Computed values

Calculations on the (001) surface of ZnHfN2 (space group I41/amd) (ending in N over ZnHf, from the bulk band edges) with r2SCAN yield an IP of 3.9 eV.

Calculations on the (010) orthorhombic Ti3CN2 surface (space group #71) (outermost layer Ti3CN2, subsurface Ti3CN2) with r2SCAN yield an out-of-plane displacement of outer nitrogen atoms (positive away from the slab centre) of 0.02 Å, an out-of-plane displacement of outer titanium atoms (positive away from the slab centre) of -0.10 Å and an out-of-plane displacement of outer carbon atoms (positive away from the slab centre) of 0.06 Å.

With r2SCAN with HSE06 band edges, we obtain for V_Cd in orthorhombic MgCd2S3 (space group #44) (under the most favorable growth conditions for the defect) (remark: further charges may be stable) an E_f(q = -2, EF = E_VBM) of 5.27 eV.

Calculations on a disordered solid solution of (Co0.75Rh0.25)2MnAl (space group #225) with r2SCAN yield an average nearest-neighbor distance d(Co–Mn) of 2.48 Å, an average nearest-neighbor distance d(Co–Al) of 2.49 Å, an average nearest-neighbor distance d(Rh–Mn) of 2.55 Å and an average nearest-neighbor distance d(Rh–Al) of 2.53 Å.

With r2SCAN, we obtain for orthorhombic LaCuSnS3 (space group #63) a shortest Cu–S distance of 2.32 Å, a shortest La–S distance of 2.87 Å and a shortest Sn–S distance of 2.95 Å.

Calculations on the (110) tetragonal GaMoO4 surface (space group #109) (outermost layer a half layer of O, subsurface a half layer of O, GaMo, 2 O, 2 O and GaMo) with r2SCAN+U yield a γ_surf of 1.2 J m⁻².

With r2SCAN, we obtain for Re migration by the vacancy mechanism in Rh (space group Fm-3m) (fcc, on Rh's site, paired with a vacancy of Rh) an energy barrier for three-dimensional migration of 2.67 eV, an energy of the highest-lying transition state in which the impurity atom moves of 2.67 eV, a diffusion activation energy Q of 4.49 eV, an energy of vacancy formation of 1.81 eV and an Eb(sol–vac) (attraction positive) of -0.01 eV.

Calculations on tetragonal YBiOS2 (space group #129) with r2SCAN+rVV10 yield a formation energy per atom of -2.0 eV/atom.

With r2SCAN+rVV10, we obtain for monoclinic InGa2PaBr8 (space group #10) a formation energy per atom of -1.0 eV/atom.

With r2SCAN, we obtain for the (010) surface of Sr2InTaO6 (space group P21/c) (ending in O over O and SrO) an out-of-plane displacement of outer oxygen atoms (positive away from the slab centre) of -0.28 Å.

Calculations on the (010) Tutton salt K2Ni(SO4)2·6H2O surface (outermost layer O, subsurface H) with r2SCAN+U yield an out-of-plane displacement of outer oxygen atoms (positive away from the slab centre) of -0.09 Å.

Calculations on AgIn2AsTe2 (space group I-4m2) with r2SCAN+rVV10 yield a formation energy per atom of -0.3 eV/atom.

With r2SCAN+rVV10 with HSE06 band edges, we obtain for Ge_As in orthorhombic Sr3SnAs4 (space group #62) (8d site (0.13, 0.53, 0.96)) a full width at half maximum of the emission band at 300 K for electron capture at charge 0 of 0.25 eV.

Calculations on V_Cl in rhombohedral ordered Hg0.25Cd0.75Cl2 (space group #166) (18h site at (0.16, 0.84, 0.58)) with DD-RSH-CAM yield an ε(+/-) − Ev of 3.55 eV and an Ec − ε(+/-) of 1.87 eV.

Calculations on the (103) orthorhombic Sc2SeS2 surface (space group #71) (outermost layer S, subsurface Sc2Se, from the bulk band edges) with r2SCAN yield an IP of 5.8 eV.

With r2SCAN with HSE06 band edges, we obtain for O vacancy in wurtzite BeO (space group P63mc) (remark: further charges may be stable) a ZPL of the conduction-band-to-defect transition (initial charge state +1) of 5.34 eV, a lattice reorganization energy λ (e⁻ capture, initial q = +1) of 1.72 eV, an average vibrational quantum for electron capture by a centre of charge +1 of 91 meV, a lower limit of the Huang-Rhys parameter for electron capture at q = +1 of 18.9, a classical barrier for electron capture by multiphonon emission at a center of charge +1 of 1.90 eV and a PL peak position for radiative electron capture by the +1 charge state of 3.62 eV.